## BiAsS3 (Pnma)
PET-OMat-S (machine-learned potential) results
remark: without LO-TO splitting
highest optical phonon frequency at Γ: 322 cm-1

## ZrTiSi2Se2 (P4mm), neutral vacant titanium site (Va_Ti), 48-atom cell
HSE06 hybrid DFT results
calculated highest occupied to lowest unoccupied eigenvalue gap: 0.000 eV

## RhSbS3, Ir substituting for Rh in a sheet, 1 in 8
PET-OMat-S (machine-learned potential) results
energy of substitution: 0.31 eV

## RbNaCd2Bi2 (P4mm)
r2SCAN meta-GGA results
modulus of rigidity (Hill average): 7.61 GPa
Young's modulus E in the Hill approximation: 19.90 GPa
second-order elastic constant C11: 46.00 GPa
second-order elastic constant C12: 8.86 GPa
second-order elastic constant C13: 10.33 GPa
second-order elastic constant C33: 17.85 GPa

## BaPdCu5P2 (P4/mmm), neutral P-on-Pd antisite, 36-atom cell, from the pure elements
PET-OMat-S (machine-learned potential) results
ΔE_f: -0.11 eV

## Ta3AlC2 MAX phase, hafnium substitutional on tantalum (Hf_Ta) (3-fold site), 1 in 24
BEEF-vdW results
DOS within ~0.4 eV of E_F: 0.240 states/eV per atom

## NbSiSb (P4/nmm), (100) face, 3.6 Å film
DFT (PBEsol) results
DOS within ~0.2 eV of E_F: 1.221 states/eV per atom

## LaAsP (P21/c)
r2SCAN meta-GGA results
calculated minimum vertical band gap: 1.003 eV

## Hf5MnRh4 (P4/mmm), (110) face, 9.0 Å film
MACE-MPA-0 (machine-learned potential) results
surface energy σ: 1.54 J/m²

## AgMnInTe3 (P1), neutral Ag vacancy, 36-atom cell
r2SCAN meta-GGA results
remark: doubtful
total magnetization of the cell: 0.056 μB
maximum spin magnetic moment on a single atom: 4.486 μB

## D022 NbPd3, calcium substitutional on niobium (Ca_Nb), 1 in 9
r²SCAN+SOC results
remark: doubtful: it includes the strain energy of another functional's geometry
energy of substitution: -0.30 eV

## Zn3Al2Si3N8 (Pm), carbon substitutional on nitrogen (C_N) (site 6 of 8), 1 in 16
SevenNet-0 (machine-learned potential) results
energy of substitution: 1.76 eV